tetragonal O6 Ru1 Sr2 Ti1 in I4/m, +1.2% (001) biaxial strain; SevenNet-0 (machine-learned potential); energy relative to the unstrained structure 2.514 meV/atom; average in-plane stress (tensile positive) 2.672 GPa
half-Heusler LuNiBi, -1.5% (001) biaxial strain; MACE-MPA-0+D3(BJ) (machine-learned potential); energy relative to the unstrained structure 6.258 meV/atom; average in-plane stress (tensile positive) -3.266 GPa
monoclinic ordered In0.5Ga1.5O3 in Cm, -0.5% (010) biaxial strain; GFN1-xTB (tight binding); energy relative to the unstrained structure 0.305 meV/atom; average in-plane stress (tensile positive) -0.763 GPa
tetragonal Hf3 Nb1 O8 in P-4m2, +2% (001) biaxial strain; PW91 (remark: doubtful: it includes the strain energy of another functional's geometry); energy relative to the unstrained structure 16.25 meV/atom
trigonal Se in P3221, -1.2% biaxial strain in the (0001) plane; optB88-vdW; energy relative to the unstrained structure 0.800 meV/atom; average in-plane stress (tensile positive) -0.403 GPa
TiO2(B) in C2/m, -3% uniaxial strain along [010], other dimensions held; PET-OMat-S (machine-learned potential); energy relative to the unstrained structure 11.47 meV/atom; longitudinal stress in uniaxial tension (+) or compression (−) -10.27 GPa
tetragonal ordered Ba0.5Sr0.5TiO3 in P4/mmm, under uniaxial strain of +1.5% in the [001] direction, other dimensions fixed; PET-OMat-S (machine-learned potential); energy relative to the unstrained structure 2.438 meV/atom; longitudinal stress in uniaxial tension (+) or compression (−) 4.004 GPa
K2MgH4 in I4/mmm, +3.6% biaxial strain in the (001) plane, other dimensions held; GGA-PBEsol; energy relative to the unstrained structure 7.229 meV/atom; average in-plane stress (tensile positive) 1.930 GPa
rhombohedral Co3 Ni1 Si8 in R-3m, uniaxial strain ε = -1% along [11-20]; GFN1-xTB (tight binding); energy relative to the unstrained structure 0.477 meV/atom; longitudinal stress in uniaxial tension (+) or compression (−) -1.097 GPa
3C-silicon carbide, +0.5% (001) biaxial strain; PET-OMat-S (machine-learned potential); energy relative to the unstrained structure 0.679 meV/atom; average in-plane stress (tensile positive) 2.073 GPa
alpha-gallium oxide in R-3c, strained +4.5% in shear between [0001] and [1-100]; GFN1-xTB (tight binding); energy relative to the unstrained structure 0.525 meV/atom; shear stress τ 0.368 GPa
Fe1 P1 Te3, nanosheet, in-plane uniaxial ε = +4%, ⊥ shortest lattice translation; GGA-PBEsol; energy relative to the unstrained structure 11.48 meV/atom; in-plane uniaxial stress (+ tensile, − compressive) 2.355 N/m
tetragonal Ge2 Ir1 Ni1 Pd2 in P-4m2, uniaxial strain ε = +1.2% along [100]; MACE-MPA-0 (machine-learned potential); energy relative to the unstrained structure 0.375 meV/atom; longitudinal stress in uniaxial tension (+) or compression (−) 0.687 GPa
Al2 B1 N3, nanosheet, -1% in-plane biaxial strain; PBE+D3; energy relative to the unstrained structure 5.635 meV/atom; mean in-plane 2D stress (positive = tensile) -2.537 N/m
open-framework silicon (Si24) in Cmcm, -0.75% (001) biaxial strain; GGA-PBE; energy relative to the unstrained structure 1.475 meV/atom; average in-plane stress (tensile positive) -1.426 GPa
monoclinic B6 N5 P1 in Cm, +1% (010) biaxial strain; GFN1-xTB (tight binding); energy relative to the unstrained structure 3.453 meV/atom; average in-plane stress (tensile positive) 7.905 GPa
S1 Se1 W1, nanosheet, -2% in-plane biaxial strain; PBE+SOC; energy relative to the unstrained structure 12.79 meV/atom; mean in-plane 2D stress (positive = tensile) -3.450 N/m
18R-zinc sulfide in R3m, under uniaxial strain of +1% in the [0001] direction, other dimensions fixed; Stillinger-Weber (force field); energy relative to the unstrained structure 0.609 meV/atom; longitudinal stress in uniaxial tension (+) or compression (−) 0.992 GPa
rhombohedral C1 Hf1 N3 Zr3 in R3m, +2.4% biaxial strain parallel to (0001), zero out-of-plane strain; PET-MAD-S 1.6 (machine-learned potential); energy relative to the unstrained structure 21.13 meV/atom; average in-plane stress (tensile positive) 11.13 GPa
cubic Co2 Mo1 in Fd-3m, +2.4% (001) biaxial strain; PET-OMat-S (machine-learned potential); energy relative to the unstrained structure 16.11 meV/atom; average in-plane stress (tensile positive) 8.624 GPa
monoclinic Ag2 In2 Sn1 in Cm, +2% biaxial strain parallel to (100), zero out-of-plane strain; GGA-PBE; energy relative to the unstrained structure 6.293 meV/atom; average in-plane stress (tensile positive) 2.026 GPa
tetragonal Hf2 O8 Si1 Ti1 in I-4m2, uniaxial strain ε = +1.2% along [110]; GGA-PBEsol; energy relative to the unstrained structure 0.756 meV/atom; longitudinal stress in uniaxial tension (+) or compression (−) 1.798 GPa
ilmenite-type manganese metastannate, -2.25% biaxial strain parallel to (0001), zero out-of-plane strain; rigid-ion Morse (force field); energy relative to the unstrained structure 14.88 meV/atom; average in-plane stress (tensile positive) -9.139 GPa
monoclinic ordered Sn0.5Ge0.5Si2N4 in Pm, uniaxial strain ε = +3% along [001]; GFN1-xTB (tight binding); energy relative to the unstrained structure 5.822 meV/atom; longitudinal stress in uniaxial tension (+) or compression (−) 5.291 GPa
orthorhombic Cu12 Sb1 Sn3 in Pmm2, -0.75% (001) biaxial strain; r²SCAN (remark: doubtful); energy relative to the unstrained structure 0.806 meV/atom
ordered Hf0.5Ti0.5SeTe, nanosheet, in-plane uniaxial ε = +2.4%, ⊥ shortest lattice translation; PET-OMat-S (machine-learned potential); energy relative to the unstrained structure 3.426 meV/atom; in-plane uniaxial stress (+ tensile, − compressive) 1.119 N/m
hexagonal gallium phosphide, uniaxial strain ε = +1.2% along [11-20]; vdW-DF-C09; energy relative to the unstrained structure 1.233 meV/atom; longitudinal stress in uniaxial tension (+) or compression (−) 1.499 GPa
aluminum nitride, -1% (0001) biaxial strain; MACE-MPA-0 (machine-learned potential); energy relative to the unstrained structure 2.937 meV/atom; average in-plane stress (tensile positive) -4.525 GPa
Pt in Fm-3m, -0.8% biaxial strain in the (001) plane; MEAM (force field); energy relative to the unstrained structure 1.597 meV/atom; average in-plane stress (tensile positive) -2.175 GPa
FeOCl-type titanium nitride bromide, uniaxial strain ε = -1.5% along [001]; PBE+D3(BJ); energy relative to the unstrained structure 0.516 meV/atom; longitudinal stress in uniaxial tension (+) or compression (−) -0.526 GPa
monoclinic ordered Mg0.5Cd0.25Zn0.25O in Pm, strained +1.12% in shear between [001] and [010]; PET-MAD-S 1.6 (machine-learned potential); energy relative to the unstrained structure 0.175 meV/atom; shear stress τ 0.378 GPa
wurtzite InSb in P63mc, +3.6% biaxial strain in the (11-20) plane, other dimensions held; rSCAN; energy relative to the unstrained structure 25.62 meV/atom; average in-plane stress (tensile positive) 3.083 GPa